First-principles data

Task: estimate the r2SCAN meta-GGA result for a Ti₃Sc₂Ge₃(101̄1) slab (P6₃/mcm, #193).
Answer: vacuum work function 3.6 eV

Task: estimate the r2SCAN meta-GGA result for the (100) surface of LiHf2ZrRu2Ir3Al2Si (Imm2).
Answer: vacuum work function 3.4 eV

Task: estimate the r2SCAN meta-GGA result for the (011) surface of MgRhSn2 (P21/c).
Answer: vacuum work function 4.3 eV

Task: estimate the r2SCAN meta-GGA result for a (312) slab of CoSn₂ (cobalt distannide) (I4/mcm, #140).
Answer: vacuum work function 4.4 eV

Task: estimate the r2SCAN meta-GGA result for the (10-10) surface of Mg12Cu2Zn7 (P-3).
Answer: vacuum work function 3.6 eV

Q: What does r2SCAN meta-GGA give for a cubic Laves phase Co₂Y(331) slab?
A: The vacuum work function is 3.2 eV.

Task: estimate the r2SCAN meta-GGA result for an Al₂RuMg(110) slab (Fm3̄m, #225).
Answer: vacuum work function 3.9 eV

Q: What does r2SCAN meta-GGA give for the (110) surface of fluorite-type PtAl2 (Fm-3m)?
A: The vacuum work function is 4.6 eV.